DFT results

A (100) slab of Pd5In2Ge in Pbam, no. 55 (8.4 Å slab) was studied in r2SCAN, where its electron work function equals 4.50 eV.

The (110) surface of Mg2AuAg in Fm-3m (13.8 Å film) was studied in HSE06, where its electron work function equals 4.07 eV.

The (110) surface of Ir5CuAl4 in P4/mmm (4.2 Å film) was studied in r²SCAN+rVV10, where its electron work function equals 5.07 eV.

Within HSE06, a film, in (110) orientation, of GdCu2In (approximately 9 Å thick) is found to have an electron work function of 3.44 eV.

Within r2SCAN, a (0001) slab of Pt2In3 in P-3m1, no. 164 (5.5 Å slab) (remark: doubtful) is found to have an electron work function of 4.34 eV.

Within HSE03, a film, in (010) orientation, of AuAsTe (~8 Å thick, indexed on the ordered crystal's axes) is found to have an electron work function of 4.58 eV.

Within HSE06, the (110) surface of HfS in I41md (3.6 Å film) (remark: doubtful) is found to have an electron work function of 2.92 eV.

A (100) slab of EuGa2Al2 in I4/mmm, no. 139 (8.4 Å slab) was studied in HSE06, where its electron work function equals 3.89 eV.

Within r2SCAN, a (001) slab of Pd3PtGe2 in C2/c, no. 15 (7.6 Å slab) is found to have an electron work function of 4.64 eV.

The (110) surface of V4MoMn5 in P4/mmm (6.0 Å film) was studied in r²SCAN+rVV10 (remark: doubtful), where its electron work function equals 4.86 eV.

Within HSE06, the (110) surface of Rh5CoAl4 in P4/mmm (8.3 Å film) is found to have an electron work function of 4.66 eV.

A (010) slab of YB2C in Pbam, no. 55 (3.4 Å slab) was studied in r2SCAN, where its electron work function equals 2.71 eV.

Within mBEEF, the (101) surface of Pd2Au2Al in I4/mmm (8.6 Å film) is found to have an electron work function of 4.63 eV.

A film, in (100) orientation, of HfTiC2 (thickness ≈ 10 Å, indexed as {110} in the underlying cubic cell, Cr substituted for the outermost Ti) was studied in HISS, where its electron work function equals 3.75 eV.

A (100) slab of LaAg2Sn2 in I4/mmm, no. 139 (9.0 Å slab) was studied in PBEsol, where its electron work function equals 3.92 eV.

Within r2SCAN, a film, in (001) orientation, of LaAu (ca. 9 Å thick, outermost gold exchanged for silver) is found to have an electron work function of 2.84 eV.